DFT results

With transition-state theory with Eckart tunneling on ωB97M-V//ωB97X-D3(BJ), we obtain for the gas-phase silylation reaction Pt(CH3)2(cod) + Si2Cl6 ⟶ Pt(SiCl3)(CH3)(cod) + SiCl3CH3 (cod: 1,5-cyclooctadiene) (remark: not checked against measurements; part of the path wasn't followed, so the barrier may be higher) a log10 of the ratio of reaction rate to collision rate at 100 °C in the high-pressure limit of -24.8, a log10 of the ratio of reaction rate to collision rate at 200 °C in the high-pressure limit of -21.1, a log10 of the ratio of reaction rate to collision rate at 300 °C in the high-pressure limit of -18.7 and a log10 of the ratio of reaction rate to collision rate at 400 °C in the high-pressure limit of -16.9.
With transition-state theory with Eckart tunneling on ωB97M-V//ωB97X-D3(BJ), we obtain for the gas-phase ligand exchange B(CH3)3 + Si(CH3)3(N(CH3)2) → B(CH3)2(N(CH3)2) + Si(CH3)4 (remark: not checked against measurements) a log10 of the ratio of reaction rate to collision rate at 100 °C in the high-pressure limit of -27.7, a log10 of the ratio of reaction rate to collision rate at 200 °C in the high-pressure limit of -23.5, a log10 of the ratio of reaction rate to collision rate at 300 °C in the high-pressure limit of -20.7 and a log10 of the ratio of reaction rate to collision rate at 400 °C in the high-pressure limit of -18.7.
Calculations on the exchange reaction GeH(CH2CH3)3(g) + Zn(C2H5)2(g) → Ge(CH2CH3)4(g) + ZnH(C2H5)(g) with transition-state theory with Eckart tunneling on ωB97M-V//ωB97X-D3(BJ) (remark: not checked against measurements) yield a log10 of the ratio of reaction rate to collision rate at 100 °C in the high-pressure limit of -26.3, a log10 of the ratio of reaction rate to collision rate at 200 °C in the high-pressure limit of -22.2, a log10 of the ratio of reaction rate to collision rate at 300 °C in the high-pressure limit of -19.5 and a log10 of the ratio of reaction rate to collision rate at 400 °C in the high-pressure limit of -17.6.
With transition-state theory with Eckart tunneling on ωB97M-V//ωB97X-D3(BJ), we obtain for the gas-phase reaction MoOF4 + SiCl(OSiH3)3 → Mo(OSi(OSiH3)3)ClF4 (second reactant: a molecular model of a chloride; surface modeled: silica) (remark: not checked against measurements) a log10 of the ratio of reaction rate to collision rate at 100 °C in the high-pressure limit of -23.9, a log10 of the ratio of reaction rate to collision rate at 200 °C in the high-pressure limit of -20.2, a log10 of the ratio of reaction rate to collision rate at 300 °C in the high-pressure limit of -17.8 and a log10 of the ratio of reaction rate to collision rate at 400 °C in the high-pressure limit of -16.1.
With transition-state theory with Eckart tunneling on ωB97M-V//ωB97X-D3(BJ) (ωB97X-V for some structures), we obtain for the exchange reaction WH(O)F3(g) + AlH3(g) → WH2(O)F2(g) + AlH2F(g) (remark: not checked against measurements; in ωB97M-V at 300 °C it's limited by collisions, so only an upper bound; overstated, as the saddle lies below the reactants; the pair may be trapped as a complex) a log10 of the ratio of reaction rate to collision rate at 100 °C in the high-pressure limit of 0.0, a log10 of the ratio of reaction rate to collision rate at 200 °C in the high-pressure limit of 0.0, a log10 of the ratio of reaction rate to collision rate at 300 °C in the high-pressure limit of 0.0 and a log10 of the ratio of reaction rate to collision rate at 400 °C in the high-pressure limit of 0.0.
Calculations on the oxidative addition reaction Ru(dmbd)(CO)2 + H2S → RuH(dmbd)(SH)(CO)2 in the gas phase (dmbd: 2,3-dimethylbutadiene) with transition-state theory with Eckart tunneling on ωB97M-V//ωB97X-D3(BJ) (remark: this method missed its lab check on rates; overstated, as the saddle lies below the reactants; may be far slower at low pressure) yield a log10 of the ratio of reaction rate to collision rate at 100 °C in the high-pressure limit of -0.5, a log10 of the ratio of reaction rate to collision rate at 200 °C in the high-pressure limit of -1.3, a log10 of the ratio of reaction rate to collision rate at 300 °C in the high-pressure limit of -1.9 and a log10 of the ratio of reaction rate to collision rate at 400 °C in the high-pressure limit of -2.3.
With transition-state theory with Eckart tunneling on ωB97M-V//ωB97X-D3(BJ), we obtain for the gas-phase reaction Cu(Me-amd) + OH → Cu(CH3NC(CH2)NCH3) + H2O (Me-amd: N,N'-dimethylacetamidinate) (remark: not checked against measurements; in ωB97M-V at 300 °C it's limited by collisions, so only an upper bound; overstated, as the saddle lies below the reactants; the pair may be trapped as a complex) a log10 of the ratio of reaction rate to collision rate at 100 °C in the high-pressure limit of 0.0, a log10 of the ratio of reaction rate to collision rate at 200 °C in the high-pressure limit of 0.0, a log10 of the ratio of reaction rate to collision rate at 300 °C in the high-pressure limit of -0.2 and a log10 of the ratio of reaction rate to collision rate at 400 °C in the high-pressure limit of -0.6.
With transition-state theory with Eckart tunneling on ωB97M-V//ωB97X-D3(BJ), we obtain for Pt(CH3)I(CO)2 + HI → PtI2(CO)2 + CH4 (gas-phase protonolysis) (remark: this method missed its lab check on rates) a log10 of the ratio of reaction rate to collision rate at 100 °C in the high-pressure limit of -17.1, a log10 of the ratio of reaction rate to collision rate at 200 °C in the high-pressure limit of -14.4, a log10 of the ratio of reaction rate to collision rate at 300 °C in the high-pressure limit of -12.6 and a log10 of the ratio of reaction rate to collision rate at 400 °C in the high-pressure limit of -11.4.
Calculations on NiCl2 + PH3 → Ni(PH2)Cl + HCl (gas-phase protonolysis) with transition-state theory with Eckart tunneling on ωB97M-V//ωB97X-D3(BJ) (remark: this method missed its lab check on rates) yield a log10 of the ratio of reaction rate to collision rate at 100 °C in the high-pressure limit of -14.4, a log10 of the ratio of reaction rate to collision rate at 200 °C in the high-pressure limit of -11.9, a log10 of the ratio of reaction rate to collision rate at 300 °C in the high-pressure limit of -10.3 and a log10 of the ratio of reaction rate to collision rate at 400 °C in the high-pressure limit of -9.1.
Calculations on InClI2 + HI → InI3 + HCl (gas-phase protonolysis) with transition-state theory with Eckart tunneling on ωB97M-V//ωB97X-D3(BJ) (remark: this method missed its lab check on rates; overstated, as the saddle lies below the reactants) yield a log10 of the ratio of reaction rate to collision rate at 100 °C in the high-pressure limit of -3.5, a log10 of the ratio of reaction rate to collision rate at 200 °C in the high-pressure limit of -3.7, a log10 of the ratio of reaction rate to collision rate at 300 °C in the high-pressure limit of -3.7 and a log10 of the ratio of reaction rate to collision rate at 400 °C in the high-pressure limit of -3.8.